Computed values

r²SCAN predicts that amorphous In45Sn32Al23 oxide (remark: a learned potential made the glass) has a low-frequency dielectric constant of 14.7. r²SCAN gives amorphous SiOxNy (O:N = 23:77) (remark: a learned potential made the glass) a low-frequency dielectric constant of 7.43. r2SCAN+rVV10 predicts that amorphous Ti0.86Ba0.08Zr0.06O1.92 (remark: a learned potential made the glass) has a mass density of 4.228 g/cm3, an elastic modulus (E) of 112 GPa, an average cation coordination number of 5.98, a mean bond length ⟨d⟩ of 2.070 Å and a formation energy E_f of -3.36 eV per atom. r2SCAN with HSE06's shift gives amorphous Sn61Zn25Ge14 oxide (remark: a learned potential made the glass) a refractive index n at λ = 633 nm of 2.045.